First-principles data

* uncovered (111) face of In₂O₃ in its bixbyite form, surface In atom (bonded to 5 O, and to O of the adsorbate; 0.9 Å below the adsorbate-free surface's top heavy atom) beside intact adsorbed EtOH, 0.56 nm⁻² coverage: r²SCAN ΔSCF on r²SCAN+rVV10 geometries In 3d5/2 core-level shift with respect to the substrate line -0.08 eV, In 3d5/2 CLS in the initial-state approximation, relative to the substrate peak -0.21 eV, final-state relaxation term in BE(In 3d5/2) − BE(substrate In 3d5/2) 0.13 eV
* Si(110), with one H on each top Si atom, then modified (added H: 3.2 per nm²), recoil ejection of SiH3 from the surface, kick along the outward normal to the group SiH3 as a whole, which has 1 Si-Si bond to the surface and whose Si lies 0.91 Å below the highest atom, 1.25 nm² cell at 0 K, one trajectory after a recoil of 4.1 eV: r²SCAN molecular dynamics SiH₃ height at 11.77 fs relative to its initial position 0.57 Å, SiH₃ height at 22.05 fs relative to its initial position 1.01 Å, SiH₃ height at 37.46 fs relative to its initial position 1.56 Å, SiH₃ height at 55.54 fs relative to its initial position 2.04 Å, SiH₃ height at 79.74 fs relative to its initial position 2.51 Å
* OH⁻ attack on a SiH₂(GeH₃)-GeH₃ cluster representing SiGe with Si–Ge bond rupture in aqueous medium, 6 additional explicit water molecules, 1 M etchant, associative mechanism: ωB97M-V/C-PCM//B3LYP-D4 (remark: this method missed its lab check; ωB97M-V's barriers for Ge and SiGe are far above those from measured etch rates) Gibbs free energy barrier at 25 °C (largest rise from the reactants or any preceding minimum) 49.4 kJ/mol, decadic logarithm of the Eyring–Polanyi rate per bond in s⁻¹ at 25 °C with etchant at 1 mol dm⁻³ 4.1
* antipolar orthorhombic Pbca ZrO₂ with an uncompensated oxygen-vacancy concentration of 1.56% of O sites, lattice-matched to the (111) plane of the polar phase at -2% biaxial strain, in its own lowest-energy orientation, Zr₃₂O₆₃ supercell: DFT (LDA) (remark: not checked against measurements) smallest of the three pseudocubic lattice parameters 4.958 Å, intermediate-length cell edge in the pseudocubic setting 4.982 Å, largest of the three pseudocubic cell lengths 5.171 Å